Compound & Space group & System & Functional & Electron work function [eV] \\
\hline
Pd6Ag2S & Fm-3m & (110) surface & r2SCAN meta-GGA & 4.71 \\